Computed values

formula, symmetry, case, functional, remark, highest-frequency Γ mode without LO–TO splitting [cm⁻¹]
zirconium tetrachloride, P2/c, "under uniaxial strain of +2.4% in the [100] direction, other dimensions fixed", PBE+D3(BJ), without LO-TO splitting, 394
LaScTa2O8, C2, -, MACE-MPA-0+D3(BJ) (machine-learned potential), without LO-TO splitting, 782
Mn2PCl, P-6m2, -, MACE-MPA-0 (machine-learned potential), without LO-TO splitting, 318
MgCdHg3Se5, Imm2, -, PBEsol, without LO-TO splitting, 283